[r²SCAN] Si dangling bond (backed by two C and one N) with an added Br near the nitrided SiO2/4H-SiC(11-20) interface, 4H-SiC side, 0.7 Å from interface no. 2 (remark: one site in one model; shallow levels aren't counted; a lower structure may be missing): energetically favored charge state across the whole 4H-SiC bandgap = 0.00 e